Relaxed structures from a DFT study of an ordered monolayer of the phosphonic acid C8H19O3P (R-PO(OH)2 → RPO3H* + H*, R = octyl, H* on a surface anion) on bare rutile SnO2(110)

They can include metastable forms, forms that only their symmetry keeps from distorting, and reference structures, such as a clean host or a free molecule. Many lattices were held, and may come from another functional. Learned potentials proposed many of the starting structures, and made any amorphous part.

A slab (16 C, 38 H, 38 O, 2 P and 16 Sn atoms), relaxed in rev-vdW-DF2 with the first 24 atoms held:
110
Lattice="5.2423 3.6658 0 -3.8451 5.4987 0 0 0 48" pbc="T T F"
O 0.697 4.582 1
O 3.318 6.415 1
Sn -0.614 3.666 2.164
Sn 2.007 5.498 2.164
O 0.594 1.937 2.285
O 3.216 3.77 2.285
O -1.823 5.394 2.286
O 0.799 7.226 2.286
Sn 2.619 1.833 2.57
Sn 5.24 3.666 2.57
O 0.697 4.582 3.616
O 3.318 6.415 3.616
O 2.619 1.833 4.556
O 5.24 3.666 4.556
Sn 0.696 4.582 5.634
Sn 3.317 6.415 5.634
O 0.139 2.589 5.745
O 2.76 4.421 5.745
O -1.367 4.743 5.744
O 1.254 6.576 5.744
Sn 1.308 0.917 5.898
Sn 3.93 2.749 5.898
O 2.619 1.833 7.166
O 5.24 3.666 7.166
O 0.707 4.586 7.775
O 3.306 6.413 7.776
Sn -0.611 3.667 9.084
Sn 2.005 5.496 9.126
Sn 2.611 1.835 9.246
O 0.557 1.977 9.171
O 3.191 3.816 9.205
O -1.788 5.351 9.175
Sn -3.84 5.495 9.25
O 0.825 7.181 9.209
O -1.909 2.771 10.444
O 0.688 4.554 10.458
O 2.558 1.837 11.298
O -3.813 5.491 11.317
O 2.786 4.438 12.447
O 1.228 6.57 12.424
Sn -1.945 2.783 12.515
Sn 3.904 2.731 12.583
Sn 0.721 4.579 12.558
O -1.344 4.751 12.645
Sn 1.289 0.917 12.667
O 0.112 2.608 12.681
O 2.608 1.84 13.924
O 1.342 9.109 13.977
O 1.116 4.674 14.644
O 3.024 6.439 14.555
H 4.626 4.009 14.726
H -1.364 7.167 14.999
P 2.349 5.335 15.41
H 0.549 3.566 15.673
O 3.366 4.262 15.825
O -1.709 6.797 16.251
O 0.19 3.013 16.443
H 0.897 6.897 16.411
C 1.556 6.113 16.826
H 4.447 4.407 16.938
P 1.061 1.891 17.131
H 0.877 5.348 17.245
H -2.165 3.838 17.498
O -0.022 0.852 17.611
C 2.463 6.687 17.916
H 2.535 3.285 18.303
H 3.166 5.918 18.283
C 1.782 2.549 18.641
H 0.876 7.924 18.665
H 2.346 1.723 19.113
H 0.191 3.947 19.116
C 1.61 7.211 19.071
H 1.028 6.376 19.508
C 0.804 3.186 19.633
H -2.172 5 19.715
H 0.097 2.42 20.002
C -2.841 4.245 20.172
H 2.265 4.572 20.42
H 4.699 3.832 20.643
H -2.18 3.521 20.688
C 1.54 3.831 20.811
C 1.482 8.595 21.182
H 2.147 3.063 21.328
H -0.005 5.268 21.301
H 0.778 7.847 21.6
C 0.617 4.512 21.82
H -2.323 6.371 21.924
H -0.093 3.77 22.234
C -3.039 5.63 22.332
H 2.089 5.921 22.542
H -0.754 1.57 22.718
H -2.427 4.896 22.891
C 1.38 5.181 22.963
C -0.161 0.83 23.288
H 2.006 4.425 23.475
H -0.141 6.631 23.486
H 4.352 3.755 23.664
C 0.486 5.87 23.992
H 1.255 2.268 24.12
H -0.221 5.133 24.42
C 0.525 1.516 24.467
H 1.994 7.252 24.688
H 1.073 0.788 25.088
H -0.203 2.03 25.116
C 1.274 6.534 25.123
H 1.882 5.766 25.637
H 3.632 2.544 25.652
C 0.382 7.249 26.137
H -0.327 6.548 26.606
H 0.972 7.717 26.939

A slab (16 C, 38 H, 38 O, 2 P and 16 Sn atoms), relaxed in rev-vdW-DF2 with the first 24 atoms held:
110
Lattice="-6.4663 3.6658 0 -5.2423 -3.6658 0 0 0 48" pbc="T T F"
O -7.167 -0.917 1
O -4.546 0.916 1
Sn -5.856 0 2.164
Sn -3.235 1.833 2.164
O -4.648 -1.729 2.285
O -9.686 -0.105 2.286
O -2.027 0.104 2.285
O -7.065 1.728 2.286
Sn -2.623 -1.833 2.57
Sn -0.002 0 2.57
O -7.167 -0.917 3.616
O -4.546 0.916 3.616
O -2.624 -1.833 4.556
O -0.003 0 4.556
Sn -7.167 -0.917 5.634
Sn -4.546 0.916 5.634
O -5.103 -1.077 5.745
O -9.231 -0.756 5.744
O -2.482 0.756 5.745
O -6.61 1.077 5.744
Sn -3.934 -2.749 5.898
Sn -1.313 -0.916 5.898
O -2.623 -1.833 7.166
O -0.002 0 7.166
O -7.164 -0.913 7.779
O -4.553 0.917 7.777
Sn -5.854 -0.001 9.124
Sn -3.237 1.83 9.094
Sn -2.622 -1.832 9.245
O -4.679 -1.685 9.185
O -9.656 -0.149 9.203
Sn -0.002 -0.001 9.245
O -2.054 0.147 9.185
O -7.031 1.682 9.192
O -7.188 -0.921 10.455
O -4.513 0.899 10.461
O -5.254 -3.648 11.302
O -2.621 -1.815 11.304
O -6.586 1.116 12.435
O -5.135 -1.102 12.49
Sn -7.196 -0.867 12.534
Sn -1.306 -0.895 12.631
O -9.25 -0.792 12.615
Sn -10.386 0.915 12.612
Sn -4.544 0.879 12.559
O -2.484 0.795 12.694
O -2.614 -1.821 13.91
O -11.659 -0.024 13.975
O -7.107 -0.524 14.586
H -5.381 -2.965 14.686
O -4.747 0.559 14.656
H -8.961 1.83 14.983
P -5.789 -0.397 15.396
H -3.501 0.68 15.647
O -5.18 -1.779 15.668
O -8.714 1.945 16.345
O -2.815 0.807 16.387
H -5.578 -2.854 16.726
H -6.416 1.473 16.719
C -6.058 0.462 16.957
P -2.141 -0.425 17.106
O -0.658 0.068 17.356
H -5.047 0.577 17.385
H -8.017 -0.2 17.578
H -6.725 -1.345 17.919
C -6.975 -0.274 17.93
H -4.646 -1.695 18.659
C -2.777 -0.578 18.799
H -9.679 0.959 18.758
H -3.293 0.371 19.03
C -3.663 -1.779 19.149
H -1.875 -0.591 19.435
C -6.865 0.191 19.387
H -7.257 1.216 19.514
H -5.799 0.232 19.687
H -7.218 -1.809 20.043
H -8.675 -0.826 19.977
C -7.609 -0.803 20.278
C -3.827 -1.866 20.671
H -5.664 -3.017 20.785
H -10.665 -0.336 20.784
H -4.292 -0.932 21.043
H -2.819 -1.896 21.129
C -4.632 -3.063 21.181
C -7.521 -0.618 21.791
H -6.459 -0.578 22.102
H -7.966 0.346 22.097
H -2.529 0.939 22.169
H -4.037 1.85 22.166
C -8.225 -1.775 22.505
C -4.669 -3.119 22.711
H -1.205 -0.681 22.904
H -6.16 2.073 22.916
H -5.132 -2.19 23.097
H -10.097 0.55 23.096
C -6.631 3.004 23.287
C -8.194 -1.721 24.03
H -3.175 -0.202 24.34
H -7.144 -1.669 24.374
H -8.671 -0.788 24.378
H -4.706 0.694 24.356
C -3.648 0.74 24.662
C -6.653 2.988 24.817
H -6.863 0.834 25.092
H -8.408 1.709 25.054
H -0.674 0.244 25.183
H -5.614 3.026 25.194
C -7.362 1.766 25.4
H -3.617 0.773 25.762
H -7.375 1.791 26.5

A slab (16 C, 38 H, 38 O, 2 P and 16 Sn atoms), relaxed in rev-vdW-DF2 with the first 24 atoms held:
110
Lattice="5.2423 3.6658 0 -3.8451 5.4987 0 0 0 48" pbc="T T F"
O 0.697 4.582 1
O 3.318 6.415 1
Sn -0.614 3.666 2.164
Sn 2.007 5.498 2.164
O 0.594 1.937 2.285
O 3.216 3.77 2.285
O -1.823 5.394 2.286
O 0.799 7.226 2.286
Sn 2.619 1.833 2.57
Sn 5.24 3.666 2.57
O 0.697 4.582 3.616
O 3.318 6.415 3.616
O 2.619 1.833 4.556
O 5.24 3.666 4.556
Sn 0.696 4.582 5.634
Sn 3.317 6.415 5.634
O 0.139 2.589 5.745
O 2.76 4.421 5.745
O -1.367 4.743 5.744
O 1.254 6.576 5.744
Sn 1.308 0.917 5.898
Sn 3.93 2.749 5.898
O 2.619 1.833 7.166
O 5.24 3.666 7.166
O 0.695 4.593 7.781
O 3.306 6.421 7.778
Sn -0.62 3.668 9.099
Sn 2.006 5.505 9.126
Sn 2.613 1.84 9.243
O 0.56 1.983 9.174
Sn 5.237 3.67 9.244
O 3.183 3.819 9.185
O -1.794 5.356 9.204
O 0.823 7.187 9.204
O -1.909 2.754 10.465
O 0.692 4.56 10.456
O -0.017 0.032 11.301
O 2.579 1.87 11.303
O 1.225 6.611 12.414
O 2.761 4.448 12.509
Sn 0.687 4.606 12.534
Sn 1.291 0.93 12.604
Sn 3.907 2.774 12.619
O -1.369 4.748 12.588
Sn 3.283 6.448 12.57
O 0.105 2.616 12.69
O -1.196 7.267 13.931
O 1.43 9.105 13.933
O 0.905 4.791 14.563
O 2.982 6.39 14.664
H 0 0.42 14.825
H 2.186 1.922 14.822
P 2.055 5.373 15.449
O 0.923 1.431 15.8
H -1.014 3.137 16.006
O 2.953 4.278 16.024
H 0.926 7.278 16.362
H 0.148 5.734 16.745
C 1.121 6.257 16.739
O -0.553 3.217 16.886
H 2.349 3.509 16.973
P 0.604 2.135 17.107
O 1.818 2.901 17.706
H -3.165 5.552 18.159
C 1.686 6.292 18.166
H 2.546 6.981 18.219
H 4.297 4.422 18.29
C 0.129 0.979 18.405
H 2.066 5.295 18.448
H 0.094 7.624 18.764
H -0.188 5.942 19.193
C 0.597 6.724 19.157
H -0.479 3.392 19.651
C 0.484 1.446 19.822
H 1.534 1.777 19.832
C -0.405 2.558 20.377
H 0.424 0.578 20.499
H -1.433 2.172 20.509
H 2.04 7.619 20.491
C 1.109 7.025 20.569
H 3.562 3.155 20.801
H 1.394 6.088 21.087
C 0.093 7.805 21.409
H 1.092 3.609 21.519
H -0.791 7.172 21.612
C 0.133 3.09 21.706
H -1.119 4.855 21.761
H 0.376 2.236 22.369
C -0.825 4.027 22.437
H -3.674 5.258 22.532
H -1.758 3.482 22.675
H 3.177 4.574 22.748
C 0.638 8.357 22.728
C 3.485 3.77 23.445
H 0.931 7.524 23.395
H 0.677 5.184 23.484
H 2.566 3.201 23.671
C -0.238 4.608 23.724
H -1.539 6.331 23.834
H 0.089 3.781 24.384
H -0.312 1.332 24.529
C -1.215 5.5 24.49
C 4.029 4.395 24.729
H -2.128 4.922 24.721
H 3.282 5.054 25.202
H 4.305 3.622 25.465
H 0.293 6.64 25.581
C -0.624 6.062 25.782
H -1.333 6.728 26.299
H -0.356 5.251 26.478

A slab (16 C, 38 H, 54 O, 2 P and 24 Sn atoms), relaxed in rev-vdW-DF2 with the first 36 atoms held:
134
Lattice="-9.0874 1.8329 0 1.2239 -7.3316 0 0 0 48" pbc="T T F"
O -0.701 -4.583 1
O -7.167 -0.917 1
O -4.546 0.916 1
Sn -2.011 -5.499 2.164
Sn 0.61 -3.666 2.164
Sn -5.856 0 2.164
O -5.841 -5.604 2.286
O -3.22 -3.771 2.286
O -7.269 -3.562 2.285
O -0.599 -1.938 2.286
O -4.648 -1.729 2.285
O -2.027 0.104 2.285
Sn -5.245 -3.666 2.57
Sn -2.623 -1.833 2.57
Sn -0.002 0 2.57
O -0.701 -4.583 3.616
O -7.167 -0.917 3.616
O -4.546 0.916 3.616
O -5.245 -3.666 4.556
O -2.624 -1.833 4.556
O -0.003 0 4.556
Sn -0.701 -4.582 5.634
Sn -7.167 -0.917 5.634
Sn -4.546 0.916 5.634
O -1.258 -6.576 5.745
O -2.765 -4.422 5.744
O -7.725 -2.91 5.745
O -0.144 -2.589 5.744
O -5.103 -1.077 5.745
O -6.61 1.077 5.744
Sn -6.555 -4.582 5.898
Sn -3.934 -2.749 5.898
Sn -1.313 -0.916 5.898
O -5.245 -3.666 7.166
O -2.623 -1.833 7.166
O -0.002 0 7.166
O -3.327 -6.403 7.777
O -0.698 -4.583 7.776
O -7.174 -0.91 7.774
Sn -2.01 -5.495 9.107
Sn 0.607 -3.666 9.111
Sn -5.856 0.006 9.095
O -5.811 -5.64 9.223
O -3.189 -3.813 9.188
Sn -5.241 -3.656 9.248
O -7.297 -3.517 9.202
O -0.57 -1.982 9.188
O -4.681 -1.679 9.169
Sn -0.008 0 9.243
O -2.06 0.152 9.171
Sn -2.626 -1.829 9.252
O -7.146 -0.921 10.441
O -0.709 -4.584 10.456
O -4.538 0.904 10.462
O -5.208 -3.637 11.315
O -2.672 -1.779 11.302
O -0.041 -0.005 11.299
Sn -3.327 -6.394 12.541
Sn -6.555 -4.586 12.548
O -7.733 -2.907 12.472
O -0.149 -2.557 12.453
Sn -7.188 -0.91 12.516
O -6.614 1.065 12.543
O -1.265 -6.527 12.638
Sn -0.716 -4.54 12.552
O -2.769 -4.403 12.56
Sn -3.923 -2.714 12.684
O -5.134 -1.05 12.688
Sn -1.348 -0.906 12.656
O -9.024 1.803 13.947
O -5.266 -3.724 13.96
O -2.61 -1.826 13.973
O -3.378 -6.214 14.6
O -0.486 -4.364 14.632
O -7.393 -1.104 14.618
H -7.915 -4.869 14.713
H -5.859 -3.411 14.72
H -2.965 -1.165 15.053
P -8.223 -2.246 15.361
O -7.366 -3.502 15.52
H -6.346 -0.51 15.666
O -3.211 -0.575 15.977
P -4.375 0.443 15.954
O -5.72 -0.239 16.421
H -8.421 0.547 16.429
H -4.335 -4.258 16.5
H -0.998 -1.879 16.521
H -1.929 -5.085 16.765
C 0.513 -3.377 16.984
C -0.01 -1.936 17.01
C -2.795 -5.634 17.174
C -3.963 -4.679 17.451
H -0.181 -4.069 17.492
H -7.618 -1.613 17.533
H -4.804 -5.242 17.895
H -2.752 -2.946 17.877
H -5.158 -2.208 17.893
H -7.585 -4.824 18.044
H -1.431 0.229 18.014
H -2.466 -6.142 18.097
C -3.533 -3.545 18.382
C -0.101 -1.421 18.449
C -0.483 0.056 18.559
C -4.674 -2.619 18.797
H -8.212 0.254 18.948
H -0.831 -2.032 19.013
H -3.395 -0.918 19.135
H -5.775 -0.085 19.205
H -3.061 -3.973 19.289
H -5.45 -3.2 19.335
H -0.671 -5.11 19.632
H -8.033 -2.897 19.716
C -4.185 -1.472 19.681
C 0.597 -6.826 20.015
C -5.282 -0.498 20.107
C 0.261 -5.345 20.185
H -2.732 -6.154 20.432
H -5.105 -5.25 20.48
H -1.41 -0.103 20.508
H -7.552 -5.214 20.559
H -3.693 -1.887 20.583
H -6.07 -1.048 20.66
C -4.761 0.649 20.976
H -1.253 -3.241 21.297
C -4.625 -5.685 21.373
H 0.463 -2.789 21.363
C 0.093 -4.924 21.646
C -0.297 -3.454 21.805
H -4.286 0.232 21.883
H -4.219 -4.855 21.973
H -6.638 1.157 21.967
H -0.673 -5.565 22.12
H -8.052 -3.289 22.189
H -0.412 -3.176 22.864

A slab (16 C, 38 H, 54 O, 2 P and 24 Sn atoms), relaxed in rev-vdW-DF2 with the first 36 atoms held:
134
Lattice="7.8635 5.4987 0 -3.8451 5.4987 0 0 0 48" pbc="T T F"
O 0.697 4.582 1
O 3.318 6.415 1
O 5.939 8.248 1
Sn -0.614 3.666 2.164
Sn 2.007 5.498 2.164
Sn 4.628 7.331 2.164
O 0.594 1.937 2.285
O 3.216 3.77 2.285
O -1.823 5.394 2.286
O 5.837 5.603 2.285
O 0.799 7.226 2.286
O 3.42 9.059 2.286
Sn 2.619 1.833 2.57
Sn 5.24 3.666 2.57
Sn 7.861 5.499 2.57
O 0.697 4.582 3.616
O 3.318 6.415 3.616
O 5.939 8.248 3.616
O 2.619 1.833 4.556
O 5.24 3.666 4.556
O 7.861 5.499 4.556
Sn 0.696 4.582 5.634
Sn 3.317 6.415 5.634
Sn 5.939 8.248 5.634
O 0.139 2.589 5.745
O 2.76 4.421 5.745
O -1.367 4.743 5.744
O 5.381 6.254 5.745
O 1.254 6.576 5.744
O 3.875 8.409 5.744
Sn 1.308 0.917 5.898
Sn 3.929 2.749 5.898
Sn 6.551 4.582 5.898
O 2.619 1.833 7.166
O 5.24 3.666 7.166
O 7.861 5.499 7.166
O -1.926 2.753 7.775
O 0.689 4.582 7.774
O 3.318 6.419 7.776
Sn -0.616 3.666 9.108
Sn 2.009 5.502 9.092
Sn 4.625 7.331 9.108
Sn 2.624 1.84 9.246
O 0.566 1.98 9.211
O 3.185 3.819 9.172
O -1.792 5.356 9.22
Sn 7.853 5.495 9.244
O 5.799 5.647 9.175
O 0.831 7.182 9.183
O 3.446 9.011 9.178
Sn 5.239 3.666 9.255
O 0.72 4.584 10.442
O 5.931 8.24 10.443
O 3.308 6.408 10.471
O 2.657 1.882 11.312
O 5.221 3.672 11.309
O 7.811 5.473 11.298
O -1.364 4.752 12.411
O 0.132 2.584 12.471
Sn 0.681 4.581 12.513
Sn -2.54 6.405 12.526
Sn 5.922 8.272 12.529
O 3.874 8.427 12.549
O 5.373 6.291 12.588
Sn 3.307 6.442 12.561
Sn 3.943 2.779 12.689
O 2.729 4.45 12.693
Sn 6.511 4.584 12.681
O 1.237 6.561 12.653
O -3.775 5.472 13.941
O 5.224 3.687 13.986
O -1.249 7.252 13.957
O -1.749 2.966 14.606
O 0.441 4.367 14.615
O 3.44 6.617 14.624
H -0.034 0.656 14.697
H 2.018 2.088 14.71
H 4.675 4.218 15.111
P -0.404 3.23 15.346
O 0.435 1.963 15.508
H 1.305 5.179 15.65
O 4.178 4.585 16.02
P 3.36 5.905 15.973
H -0.945 5.931 16.168
O 1.865 5.626 16.377
H 3.494 8.943 16.459
H -2.436 5.289 16.854
C -0.742 3.923 16.971
C -1.344 5.334 17.005
H 5.03 7.105 17.111
C 3.945 6.985 17.272
H 2.135 8.194 17.309
C 3.229 8.341 17.348
H 2.536 2.532 17.521
H -1.364 3.193 17.515
H 0.244 3.918 17.47
H 7.05 5.605 17.955
H 3.823 6.42 18.215
C -1 6.043 18.317
H 1.166 1.902 18.447
C 2.271 1.955 18.428
H 0.102 6.09 18.404
C 3.599 9.083 18.634
H 5.667 4.811 18.727
H 4.696 9.22 18.685
C 6.764 4.943 18.796
H 2.224 4.658 18.928
H -1.35 5.434 19.174
H -1.061 2.155 19.511
H 3.338 8.447 19.502
H 3.877 2.826 19.581
C 2.779 2.7 19.663
C 2.127 4.067 19.86
H 1.039 3.934 20.02
C 7.129 5.605 20.126
H -3.479 5.693 20.198
H 2.007 6.811 20.344
H 5.401 6.905 20.292
C 6.505 6.982 20.341
H 2.612 2.082 20.568
H 3.789 5.04 20.84
C 2.712 4.862 21.028
H 6.825 4.937 20.957
H -1.281 4.201 21.086
C 1.996 6.193 21.258
H 0.939 6.032 21.526
C -0.956 2.124 21.67
H 0.146 2.205 21.713
C -1.585 3.501 21.882
H 2.664 4.25 21.948
H 5.177 8.939 21.863
H 2.464 6.778 22.065
H 6.618 6.95 22.498
H -1.289 3.943 22.846

A slab (16 C, 38 H, 54 O, 2 P and 24 Sn atoms), relaxed in rev-vdW-DF2 with the first 36 atoms held:
134
Lattice="7.8635 5.4987 0 -3.8451 5.4987 0 0 0 48" pbc="T T F"
O 0.697 4.582 1
O 3.318 6.415 1
O 5.939 8.248 1
Sn -0.614 3.666 2.164
Sn 2.007 5.498 2.164
Sn 4.628 7.331 2.164
O 0.594 1.937 2.285
O 3.216 3.77 2.285
O -1.823 5.394 2.286
O 5.837 5.603 2.285
O 0.799 7.226 2.286
O 3.42 9.059 2.286
Sn 2.619 1.833 2.57
Sn 5.24 3.666 2.57
Sn 7.861 5.499 2.57
O 0.697 4.582 3.616
O 3.318 6.415 3.616
O 5.939 8.248 3.616
O 2.619 1.833 4.556
O 5.24 3.666 4.556
O 7.861 5.499 4.556
Sn 0.696 4.582 5.634
Sn 3.317 6.415 5.634
Sn 5.939 8.248 5.634
O 0.139 2.589 5.745
O 2.76 4.421 5.745
O -1.367 4.743 5.744
O 5.381 6.254 5.745
O 1.254 6.576 5.744
O 3.875 8.409 5.744
Sn 1.308 0.917 5.898
Sn 3.929 2.749 5.898
Sn 6.551 4.582 5.898
O 2.619 1.833 7.166
O 5.24 3.666 7.166
O 7.861 5.499 7.166
O -1.925 2.753 7.775
O 0.689 4.582 7.773
O 3.318 6.419 7.776
Sn -0.617 3.666 9.109
Sn 2.008 5.502 9.092
Sn 4.625 7.332 9.107
Sn 2.624 1.841 9.247
O 0.565 1.981 9.207
O 3.185 3.82 9.171
O -1.793 5.356 9.218
Sn 7.853 5.496 9.244
O 5.798 5.648 9.175
O 0.831 7.183 9.181
O 3.446 9.012 9.177
Sn 5.238 3.667 9.254
O 0.719 4.584 10.442
O 5.931 8.239 10.443
O 3.308 6.409 10.469
O 2.654 1.884 11.311
O 5.219 3.675 11.308
O 7.809 5.477 11.297
O -1.365 4.753 12.411
O 0.131 2.585 12.469
Sn 0.68 4.583 12.516
Sn -2.541 6.407 12.526
Sn 5.922 8.273 12.53
O 3.874 8.43 12.546
O 5.369 6.293 12.598
Sn 3.303 6.446 12.557
O 1.234 6.564 12.644
Sn 3.941 2.782 12.689
O 2.728 4.453 12.693
Sn 6.509 4.586 12.679
O -3.775 5.471 13.94
O 5.22 3.694 13.984
O -1.247 7.249 13.956
O -1.743 2.964 14.606
O 0.452 4.362 14.617
O 3.402 6.639 14.618
H -0.032 0.655 14.698
H 2.023 2.077 14.716
H 4.7 4.258 15.11
P -0.395 3.226 15.345
O 0.442 1.957 15.508
H 1.338 5.168 15.673
O 4.249 4.659 16.027
P 3.373 5.941 15.976
H -0.781 5.957 16.245
O 1.896 5.604 16.403
H 3.592 9.029 16.428
H -2.349 5.361 16.787
C -0.731 3.913 16.973
C -1.272 5.345 17.021
H 5.028 7.153 17.122
H 2.155 8.311 17.174
C 3.937 7.054 17.255
C 3.247 8.427 17.289
H -1.387 3.203 17.504
H 0.25 3.866 17.481
H 3.079 2.509 17.693
H 7.313 5.704 17.96
H 1.441 2.114 18.234
H 3.777 6.515 18.207
C -0.999 5.973 18.387
C 2.51 1.961 18.47
H 5.764 5.051 18.52
H 0.077 5.843 18.619
C 3.553 9.136 18.611
C 6.849 5.059 18.733
H 4.648 9.164 18.771
H 3.267 4.556 19.214
H -1.551 5.421 19.172
H 3.145 8.525 19.44
H -0.483 2.204 19.539
H 1.578 4.299 19.665
C 2.833 2.541 19.846
C 2.618 4.049 19.954
H 5.718 7.307 20.006
C 7.108 5.642 20.125
H 0.044 7.812 20.094
C -1.085 1.629 20.269
H -3.535 5.494 20.385
H 2.224 2.026 20.615
H 3.436 6.632 20.773
H 6.532 5.062 20.874
H -0.37 4.226 21.095
H 1.71 6.415 21.15
C 2.903 4.599 21.351
C 2.73 6.114 21.444
H -2.068 3.954 21.548
H 3.933 4.322 21.646
C -0.814 2.171 21.675
C -1.028 3.68 21.791
H 0.224 1.921 21.962
H 2.233 4.102 22.077
H 6.399 7.142 22.397
H 2.907 6.487 22.465
H -0.815 4.044 22.808

A slab (8 C, 19 H, 35 O, 1 P and 16 Sn atoms), relaxed in rev-vdW-DF2 with the first 24 atoms held:
79
Lattice="-6.4663 3.6658 0 -5.2423 -3.6658 0 0 0 48" pbc="T T F"
O -7.167 -0.917 1
O -4.546 0.916 1
Sn -5.856 0 2.164
Sn -3.235 1.833 2.164
O -4.648 -1.729 2.285
O -9.686 -0.105 2.286
O -2.027 0.104 2.285
O -7.065 1.728 2.286
Sn -2.623 -1.833 2.57
Sn -0.002 0 2.57
O -7.167 -0.917 3.616
O -4.546 0.916 3.616
O -2.624 -1.833 4.556
O -0.003 0 4.556
Sn -7.167 -0.917 5.634
Sn -4.546 0.916 5.634
O -5.103 -1.077 5.745
O -9.231 -0.756 5.744
O -2.482 0.756 5.745
O -6.61 1.077 5.744
Sn -3.934 -2.749 5.898
Sn -1.313 -0.916 5.898
O -2.623 -1.833 7.166
O -0.002 0 7.166
O -7.171 -0.916 7.78
O -4.543 0.92 7.779
Sn -5.853 -0.002 9.102
Sn -3.236 1.833 9.125
Sn -2.62 -1.83 9.242
O -4.675 -1.689 9.199
O -9.656 -0.147 9.202
Sn -0.005 -0.002 9.242
O -2.058 0.15 9.172
O -7.033 1.684 9.19
O -7.149 -0.916 10.459
O -4.551 0.899 10.462
O -2.609 -1.808 11.301
O -0.03 0.001 11.302
O -9.239 -0.746 12.43
Sn -7.173 -0.929 12.549
O -2.462 0.73 12.5
Sn -3.943 -2.732 12.558
O -5.117 -1.056 12.616
Sn -4.529 0.918 12.56
O -6.597 1.063 12.639
Sn -7.764 2.731 12.657
O -5.231 -3.61 13.962
O -2.677 -1.822 13.957
O -7.434 -1.037 14.592
O -4.335 1.126 14.613
H -11.098 -0.254 14.73
H -9.052 1.187 14.732
P -8.766 -1.407 15.34
O -9.64 -0.162 15.551
H -1.721 0.147 15.827
H -3.111 -0.583 16.641
C -2.316 0.176 16.756
C -2.959 1.564 16.903
H -6.821 1.886 16.917
H -7.472 -1.37 17.292
H -3.811 1.549 17.602
H -5.792 -3.133 17.941
C -1.402 -0.173 17.932
H -8.185 1.349 17.91
C -7.335 2.06 17.884
H -5.471 0.033 18.064
H -1.942 -0.019 18.886
C -6.367 1.756 19.03
H -5.5 2.442 18.956
H -3.901 -1.682 19.145
C -5.873 0.309 19.06
H -6.732 -0.366 19.237
H -3.953 0.735 19.956
H -6.856 1.992 19.995
C -4.308 -1.397 20.13
C -4.804 0.049 20.123
H -5.128 -2.097 20.362
H -3.514 -1.551 20.878
H -5.21 0.31 21.118

A slab (8 C, 19 H, 35 O, 1 P and 16 Sn atoms), relaxed in rev-vdW-DF2 with the first 24 atoms held:
79
Lattice="5.2423 3.6658 0 -3.8451 5.4987 0 0 0 48" pbc="T T F"
O 0.697 4.582 1
O 3.318 6.415 1
Sn -0.614 3.666 2.164
Sn 2.007 5.498 2.164
O 0.594 1.937 2.285
O 3.216 3.77 2.285
O -1.823 5.394 2.286
O 0.799 7.226 2.286
Sn 2.619 1.833 2.57
Sn 5.24 3.666 2.57
O 0.697 4.582 3.616
O 3.318 6.415 3.616
O 2.619 1.833 4.556
O 5.24 3.666 4.556
Sn 0.696 4.582 5.634
Sn 3.317 6.415 5.634
O 0.139 2.589 5.745
O 2.76 4.421 5.745
O -1.367 4.743 5.744
O 1.254 6.576 5.744
Sn 1.308 0.917 5.898
Sn 3.93 2.749 5.898
O 2.619 1.833 7.166
O 5.24 3.666 7.166
O -1.916 2.761 7.778
O 0.682 4.578 7.778
Sn -0.617 3.668 9.135
Sn 2.005 5.502 9.083
Sn 2.623 1.839 9.246
O 0.565 1.982 9.215
Sn 5.23 3.666 9.244
O 3.181 3.817 9.159
O -1.797 5.355 9.223
O 0.829 7.185 9.169
O 0.718 4.602 10.454
O 3.294 6.397 10.455
O 2.66 1.871 11.309
O 5.18 3.649 11.305
O 0.144 2.589 12.406
O -1.381 4.751 12.425
Sn 1.298 0.925 12.53
Sn -1.911 2.74 12.546
Sn 0.693 4.576 12.541
O 2.757 4.419 12.674
O 1.269 6.562 12.653
Sn 0.093 8.236 12.698
O 0.023 0.069 13.966
O 2.54 1.832 13.972
O -1.665 2.901 14.591
O 0.434 4.464 14.581
H -3.208 5.243 14.724
H -1.199 6.654 14.724
P -0.886 4.048 15.322
O -1.796 5.269 15.539
H 3.445 4.599 16.434
H 0.563 2.721 16.63
C -0.295 3.37 16.879
H 2.679 2.227 17.345
H -0.346 0.706 17.427
H 0.11 4.244 17.418
C 3.864 4.775 17.442
H 2.914 6.723 17.622
C -1.322 2.611 17.732
C 3.053 2.51 18.348
H -1.996 5.507 18.306
H 0.252 7.64 18.398
C 3.049 4.031 18.498
H 2.005 4.399 18.484
H -1.047 2.75 18.794
C -1.647 5.792 19.316
C 2.215 1.817 19.424
H 1.175 2.194 19.372
H -0.61 5.413 19.403
H 3.44 4.289 19.502
H -2.534 4.035 20.282
H -3.567 5.482 20.301
H 2.592 2.11 20.423
C -2.525 5.132 20.38
H -2.17 5.376 21.394
